| Formula | Space group | System | Method | Formation energy from the elements [eV atom⁻¹] | experimental value |
|---|---|---|---|---|---|
| Sb6O13 | Cm | - | r²SCAN+D3 | -1.47 | Sb6O13 (Fd-3m): formation enthalpy -2805.8 kJ/mol (298 K) |
| Ba2ZnBi2 | Ibam | - | PBE | -0.77 | - |
| MgMn(CO3)2 | R32 | - | r²SCAN+U | -2.08 | - |
| Rb2Pd7As4 | R-3m | - | r²SCAN | -0.42 | - |
| Si | - | - | r²SCAN+rVV10 | 0.00 | - |
| YCl3 | Pnma | - | r²SCAN+rVV10 | -2.68 | YCl3 (C2/m): formation enthalpy -982 kJ/mol (298 K) |
| Nb3SeI6 | Cm | - | r²SCAN+rVV10 | -0.69 | - |
| KGaF4 | I-42m | - | r²SCAN+rVV10 | -2.93 | - |
| AlV2BO8 | P212121 | no spin | r²SCAN | -2.66 | - |
| CaScNi4 | F-43m | - | r²SCAN | -0.26 | - |
| Hf5Zr4C | P63/mmc | no spin | r²SCAN | -0.16 | - |
| TbVO3 | Pnma | - | HSE06 | -3.28 | - |
| PaRu2Ga | Fm-3m | - | r²SCAN | -0.53 | - |
| Li8MgGe | R-3m | - | PBE | -0.15 | - |
| Y2NiPbP | P63/mmc | - | r²SCAN | -1.04 | - |
| Ca4Mg4Co3H19 | R3m | - | r²SCAN | -0.47 | - |
| ZrBe2Si2 | I4/mmm | - | r²SCAN | -0.18 | - |
| NaLi5B2N4 | P-1 | - | r²SCAN | -0.89 | - |
| wurtzite LiF | P63mc | - | PBE0 | -3.07 | LiF (rock salt, Fm-3m): formation enthalpy -616 kJ/mol |
| AcPtH5 | P21 | - | r²SCAN | -0.55 | - |
| MnVO3F3 | P1 | - | PBEsol | -2.28 | - |
| ScCrIr2B2 | Cmmm | - | r²SCAN | -0.56 | - |
| B2C13N2 | Pc | - | r²SCAN+rVV10 | -0.30 | - |
| MnV2O7 | Cmmm | - | r²SCAN+U | -2.06 | - |
| Zr5Mn5Si5H3 | Pmmn | - | r²SCAN | -0.67 | - |
| La2O2Se | I4/mmm | - | PBE | -3.08 | - |
| Sr4TiRu3O12 | P21/c | - | r²SCAN | -2.41 | - |
| Fe2Be2Si | I4/mmm | no spin | r²SCAN | -0.06 | - |
| La4Ga9Ge | Amm2 | - | r²SCAN | -0.76 | - |
| LiCaSb | P-62m | - | r²SCAN | -1.10 | - |
| CrSbPo | Pca21 | - | r²SCAN+rVV10 | -0.12 | - |
| MnThTe3 | Cmcm | - | r²SCAN | -1.10 | - |